Simulation summary

r²SCAN+rVV10//rev-vdW-DF2 run on reaction Mo(EtCp)* + O* → Mo(cyclo[C(CH2CH2)CHCHCHCH])* + OH* on Mo(110) (remark: this method puts whole depositions too far uphill) finished: surface reaction energy ΔE, each adsorbate in its own cell = 0.62 eV
RPBE//r²SCAN+rVV10 run on GaN(10-10) clean surface, neutral O atom on N's site, 1.32 nm² surface cell (remark: r2SCAN+rVV10 missed its lab check; the dopant has lost some of that site's bonds; the reference has a trapped carrier, so it depends on that one's depth) finished: E(layer 3) − E(layer 6) = -0.61 eV
rev-vdW-DF2 run on Ga on Sn's site in free-standing monolayer SnS (puckered) (remark: such values missed their lab check) finished: (-1/+1) thermodynamic transition level above the valence band edge = 0.74 eV, (-1/+1) thermodynamic transition level below the conduction band edge = 0.77 eV, ε(+1/-1) vs. vacuum = -4.05 eV
r²SCAN ΔSCF on r²SCAN+rVV10 geometries run on dehydrated amorphous SiO2 with strained, exposed Si sites and 1.4 free OH/nm², surface Si atom (bonded to 4 O, and to N of the adsorbate; 1.5 Å below the adsorbate-free surface's top heavy atom) beside intact adsorbed N2H4, surface coverage 0.69 nm⁻² (remark: its lab check passed, but had no case like this; one small patch, and a learned potential made the glass; the surface is metastable, as it has a lower form) finished: Si 2p3/2 core ionization energy (relative to the vacuum level of the surface with no adsorbate, calibrated using one experimental peak) = 109.28 eV, ΔE_B(Si 2p3/2) relative to the substrate line = 0.47 eV, Si 2p3/2 initial-state shift vs. the substrate line = 0.72 eV, final-state relaxation term in BE(Si 2p3/2) − BE(substrate Si 2p3/2) = -0.25 eV
r²SCAN on r²SCAN+rVV10 geometries run on amorphous SiOₓ with x = 1.5 (modelled as Si44O66), reaction Si-O + HF → Si-F + H-O of one molecule with one Si-O bond, at one 1.66 Å bond picked for a low transition state, with the attacked Si bonded to 3 O and 1 Si, and the leaving O to 2 Si at an angle of 121° to the bond (remark: barely checked against measurements; the glass is a bond-switching model; probably about 0.2 eV too low, to judge by coupled cluster on molecules; the highest of 2 saddles) finished: TS energy (relative to the isolated molecule and bare glass) = 0.35 eV, reaction barrier measured from the molecule's most stable state beside the bond = 0.75 eV
r²SCAN run on InGaZnO4 in the amorphous state, O atom (bonded to 1 Ga and 3 Zn at 1.84 to 2.14 Å), non-defective cell, melt-quench realization 3 (remark: such values missed their lab check; a learned potential made the glass) finished: C_Q(¹⁷O) = -3.90 MHz, asymmetry parameter η of the electric field gradient tensor = 0.71
r²SCAN + T-matrix and Boltzmann transport run on zinc-blende BP (space group F-43m), Ru on B's site, charge +1, no free-carrier scattering, 1e20 defects/cm³ (remark: this method missed its lab check on dopants that give free carriers) finished: lattice thermal conductivity at 300 K with a boundary scattering length of 20 nm = 26.8 W/m·K, lattice thermal conductivity at 300 K with a boundary scattering length of 100 nm = 58.4 W/m·K, lattice thermal conductivity at 300 K with a boundary scattering length of 1000 nm = 92.4 W/m·K
r²SCAN run on N_O in amorphous In-Ga-Zn-O (In:Ga:Zn = 1:2:1), O site with nearest neighbors before doping at 1.93, 1.94, 2.01 Å (Zn) and 2.02 Å (Ga), E_C − E_F = 0, energies referred to ½N2 and ½O2 (remark: a learned potential made the glass; not checked against measurements, and a related check on crystals missed; one site in one model) finished: E^f (q = +1) = 5.70 eV, E^f (q = -1) = 4.42 eV
r²SCAN on HSE06 geometries run on monoclinic HfO2 (space group P21/c), C on O's site next to a vacancy of O, charge +1, spin 1/2, on the O site with 4 Hf at a mean 2.20 Å and the O site with 3 Hf at a mean 2.08 Å, about C1 symmetry, nucleus: O with 3 Hf at 2.01 to 2.17 Å, 3.03 Å from the atom with the most spin (remark: this charge is never the stable one; in a test radical the isotropic part was over 25% off the all-electron value) finished: ¹⁷O A_iso = -5.63 MHz, electron–nuclear dipolar coupling constant T for ¹⁷O (A∥ = A_iso + 2T) = -4.04 MHz
RPBE//rev-vdW-DF2 run on Ti(cyclo[CCHCHCHCHCH]) adsorbed on Si-terminated C49-TiSi2(021) (axes a < c < b) (remark: the same calculation in rev-vdW-DF2 missed its lab check) finished: formation energy relative to Ti(s), CH4(g) and H2(g) = 6.20 eV
rev-vdW-DF2//r²SCAN+rVV10 run on fluorinated α-Al2O3(0001), with 15.3 F per nm², reaction Al* + 3 F* → Al vacancy + AlF3(g) at a top Al atom (originally bonded to 3 O and 3 F), 1.37 nm² cell (remark: not checked against measurements) finished: desorption energy of the volatile etch product = 4.01 eV
B3LYP-D4/C-PCM run on the aqueous cleavage of the Si-O bond of Si(OH)3-OSO2OH (a cluster model of SiO2 in sulfuric acid) by acid hydrolysis with H3O⁺, 3 further explicit waters, etchant at 1 mol/L, associative path (remark: this method missed its lab check; probably too high, as the hydronium must stay beside the bond) finished: increase in Gibbs energy at 25 °C across the pair of points setting the barrier in ωB97M-V = 24.2 kJ mol⁻¹
BEEF-vdW on rescaled rev-vdW-DF2 geometries run on B in place of one Al atom 2.3 Å below the Al-terminated θ-CuAl2(001) surface, B relaxes off the site (remark: the same calculation in rev-vdW-DF2 missed its lab check on pure metals; metastable, as a structure with a displaced host atom lies lower; reference state: run without spin, though it may be magnetic) finished: seg. energy (ref. like site at depth 4.7 Å, negative favors this site) = 0.08 eV
DD-r²SCAN run on beta-Si3N4, Nb dopant on a Si site (Nb_Si), charge-state-specific ground-state geometry (remark: the supercell may bias an open shell's anisotropy; not checked against measurements) finished: lowest eigenvalue of the elastic dipole tensor in charge state 0 (positive for lattice expansion) = 11.0 eV, second-largest principal component of the elastic dipole tensor for charge state 0 (positive if the defect expands the lattice) = 19.0 eV, P_1 in the 0 charge state (elastic dipole principal values ordered P_1 ≥ P_2 ≥ P_3, positive for dilatation of the crystal) = 23.9 eV
r²SCAN run on S substituting for Al at the metastable form of the coincidence interface of Al3Sc(111) with N-terminated wurtzite AlN(000-1), Γ = 1/1.16 atoms/nm², 4:13 interface supercell, twisted by 13.9°, AlN lattice strained 3.2% and 3.2% (remark: this method missed its lab check; an idealized interface, with no sites tried inside the AlN; the clean interface may be only metastable; the fracture surfaces are metastable; the conductor would break within itself first) finished: free-surface minus interface segregation energy per solute atom (Rice-Wang, negative = embrittling), with the solute on the Al3Sc fracture surface = -1.13 eV, solute effect on work of separation, ΔW_sep per unit area, solute on the Al3Sc cleavage surface = -0.16 J/m^2
LDA run on ferroelectric Pca21-phase Hf0.5Zr0.5O2 with uncompensated V_O (1.56% of O sites), (111) film, +2% biaxial strain, Hf16Zr16O63 SQS cell, single domain, axis 1 = long axis, axis 3 ∥ P (fluorite reference) (remark: not checked against measurements) finished: e33 = -1.61 C/m2, e31 = -1.65 C/m2, e32 = -1.56 C/m2, e15 = -0.24 C/m2, e24 = 0.77 C/m2
HISS + transition-state theory with r²SCAN prefactors run on interstitial H in amorphous In-Ga-Zn oxide (In:Ga:Zn = 1:3:6), 154-atom sample no. 3 (remark: a learned potential made the glass; the activation energy is too high, to judge by measurements) finished: log₁₀(D / cm² s⁻¹) in charge state +1 at 100 °C = -19.7, log₁₀(D / cm² s⁻¹) in charge state +1 at 200 °C = -15.8, log₁₀(D / cm² s⁻¹) in charge state +1 at 300 °C = -13.4, log₁₀(D / cm² s⁻¹) in charge state +1 at 400 °C = -11.6
r²SCAN + spin-orbit coupling + Boltzmann transport with a constant mean free path run on B2 MgLa, crystal structure from r2SCAN (remark: the same calculation in r2SCAN missed its lab check) finished: apparent charge-carrier density from the modulus of the mean Hall constant at 295 K = 5.29 ×10²² cm⁻³, μ_Hall/ℓ (T = 295 K, MFP ℓ in nm) = 0.731 cm²/(V s)
LAK on r²SCAN geometries run on amorphous In-Ga-Zn oxide (In:Ga:Zn = 1:1:4), O atom (bonded to 1 In, 1 Ga and 2 Zn; 3.23 Å from the defect) at an O vacancy holding two H (charge +2; as one H on metal and a hydroxyl; the missing O was bonded to 1 Ga and 2 Zn; nearest metals Ga at 1.8 Å, Zn at 1.9 Å, Zn at 2.9 Å, Ga at 3.3 Å and Zn at 3.4 Å) (remark: such values missed their lab check; a learned potential made the glass) finished: C_Q(¹⁷O) = -2.78 MHz
r²SCAN molecular dynamics run on Si (space group Fd-3m), primary knock-on silicon atom, 144-atom simulation box at 0 K, 4 bonded Si neighbours, knock-on along [0.29 0 -1] at 44° to the direction towards one of them, Si atom 4.3 Å forward along the recoil axis and 1.4 Å off it finished: greatest distance of the primary recoil atom from its original site for an initial kinetic energy of 22.6 eV = 3.56 Å, greatest distance of the primary recoil atom from its original site for an initial kinetic energy of 24.8 eV = 4.63 Å
r²SCAN run on wurtzite-type AlN with lutetium substituted on 8.33% of the cation sites, (0001) layer under equibiaxial strain of -1%, one Al44Lu4N48 special quasi-random cell, domain-wall-free polarity inversion through the h-BN-like layered structure (remark: not checked against measurements) finished: energy barrier for polarization reversal = 485.0 meV per formula unit, end-point energy difference of the switching path (final minus initial) at fixed dopant arrangement = 0.3 meV per formula unit, P_s along c (ΔP/2) = 133.0 μC/cm²
r²SCAN+rVV10 run on isolated slab with 8 metal-atom layers built from bulk P21/c Hf0.5Zr0.5O2 in the (-101) orientation, Hf and Zr ordered in alternating planes, 1 × (O → 2 Cl) per face per 35 Å² surface cell (remark: not checked against measurements) finished: average cation–Cl bond length for surface Cl coordinated to 1 cation = 2.37 Å, average Bader charge of surface Cl bonded to 1 cation = -0.63 e, average bond length d_avg of surface Cl coordinated to 2 metal atoms = 2.60 Å, average Bader charge of surface Cl_2c = -0.67 e, average bond length d_avg of surface O coordinated to 3 metal atoms = 2.09 Å, average Bader charge of surface O_3c = -1.30 e
RPBE run on Cl substituting for Co at the coincidence interface of Si-terminated CoSi2(111) with Si-terminated 3C-SiC(111), Γ = 1/1.10 atoms/nm², 9:13 interface supercell, twisted by 13.9°, SiC lattice strained 1.5% and 1.5% (remark: not checked against measurements; an idealized interface, with no sites tried inside the SiC; a lower, rearranged form isn't counted) finished: ΔE_seg for the lowest-energy segregation site, bulk CoSi2 substitutional reference (negative = attractive) = -0.90 eV
r²SCAN+rVV10 run on pseudomorphic vanadium on copper (110) finished: misfit strain ε_m, fcc (110) reference at equal volume per atom (tensile positive) = -5.0 %